## gaseous Rh(EtCp)(C2H4)2, name: (ethylcyclopentadienyl)bis(ethylene)rhodium
binary-encounter-Bethe (BEB) theory on G0W0 levels//ωB97X-D3(BJ) results
remark: not checked against measurements
k_ion (Maxwellian electrons, k_BT = 2 eV): 2e-15 m³/s
k_ion (Maxwellian electrons, k_BT = 3 eV): 1.2e-14 m³/s
k_ion (Maxwellian electrons, k_BT = 5 eV): 6.4e-14 m³/s
k_ion (Maxwellian electrons, k_BT = 10 eV): 2.9e-13 m³/s

## zircon (O₄SiZr), yttrium–aluminum complex (YZr–AlSi), charge -1, spin 1/2, about Cs symmetry, nucleus: Si with 4 O at 1.62 to 1.63 Å, 3.51 Å from the atom with the most spin, mean of 2 alike
PBEsol on HSE06 geometries results
atomic spin population (Voronoi partitioning): 0.000 electrons